Calculations on the (001) surface of VMn7C [P4/mmm] with DFT (r2SCAN) yield a surface energy γ of 1.85 J/m^2.
Calculations on Ni2CuC2 [P-3m1] with DFT (r2SCAN) yield a mean atomic volume of 10.8 Å³/atom.
Calculations on Sr2ZnSiS5 [P21/c] with DFT (r2SCAN) yield a heat of formation of -1.54 eV/atom.
With r²SCAN+U+rVV10, we obtain for manganese(III) fluoride [C2/c] a calculated Eg^dir of 0.85 eV.
With r²SCAN+rVV10, we obtain for Tl2MgSnTe4 [P4/nbm] a mean atomic volume of 32.7 Å³/atom.
With r²SCAN+rVV10, we obtain for AcAgPo2 [R-3m] a shear elastic modulus of 13 GPa and a tensile modulus of 35 GPa.
Calculations on NiTeSe5 [P1] with r²SCAN+rVV10 yield a site magnetic moment (max.) of 1.21 μB and a net magnetization of 0.00 T.
With r²SCAN+U, we obtain for FeScTaO5 [Pbca] a calculated energy gap of 2.69 eV.
Calculations on Al4GeO8 [P-4m2] with hybrid DFT (HSE06) yield a heat of formation of -2.80 eV/atom.
With r²SCAN+U, we obtain for CaYNiF7 [P21/m] a net spin moment of 0.00 μB per atom.
Calculations on the (0001) surface of Mn2FeSbO6 [R3] with r²SCAN+U yield a surface energy γ of 0.80 J/m^2.
With DFT (r2SCAN), we obtain for the (010) surface of Co5AlSi2 [Pbam] a surface energy γ of 2.19 J/m^2.
With a learned potential, on a structure that the potential relaxed and DFT didn't, we obtain for MgSn8S21 [Cm] a MLIP-relaxed volume (no DFT relaxation) of 27.02 Å³/atom, a MLFF formation energy E_form of the MLFF-optimised structure without DFT re-optimisation of -0.456 eV/atom and a ΔE_MLIP vs. competing phases (MLIP-relaxed, not DFT-relaxed) of 78 meV atom⁻¹.
Calculations on HfAsTe [Immm] with DFT (r2SCAN) yield a net spin moment of 0.00 μB per atom.
With r²SCAN+rVV10, we obtain for Cd2Zn5Fe2S10 [Pma2] a net spin moment of 0.00 μB per atom.
Calculations on Mg3BiAs2P [P3m1] with r²SCAN+rVV10 yield a calculated density of 4.91 g cm⁻³, an energy relative to the most stable decomposition products of 42 meV atom⁻¹, a cohesive energy of 3.07 eV/atom and a total DOS at the Fermi energy of 0.11 per eV per atom.
With DFT (r2SCAN), we obtain for Ta3V5Ru16ZnSi7 [I-4m2] a shear elastic modulus of 140 GPa and a tensile modulus of 357 GPa.
With r²SCAN+rVV10, we obtain for Y2NiSnSe6 [P21/c] a site magnetic moment (max.) of 1.36 μB, a net magnetization of 0.00 T and an energy change from FM to the most stable non-FM ordering of -15 meV per magnetic atom.
Calculations on PrCoCH [P42/mmc] with DFT (r2SCAN) yield a mean atomic volume of 12.7 Å³/atom.
Calculations on NbFe4Al8 [I4/mmm] with DFT (r2SCAN) (remark: the magnetic order is undecided) yield a net spin moment of 0.50 μB per atom.
With r²SCAN+U, we obtain for Mg4VO5 [R-3m] an incompressibility of 170 GPa.
With DFT (r2SCAN), we obtain for Cr5Mn4FeH10 [P4/m] a calculated density of 6.43 g cm⁻³, an energy relative to the most stable decomposition products of 77 meV atom⁻¹, a cohesive energy of 2.90 eV/atom and a total DOS at the Fermi energy of 0.32 per eV per atom.
With r²SCAN+rVV10, we obtain for K3Mg3Al5Ir4O24 [P312] (remark: the magnetic order is undecided) a net spin moment of 0.00 μB per atom.
With DFT (r2SCAN), we obtain for RbRu2F6 [R-3m] a mean atomic volume of 15.6 Å³/atom.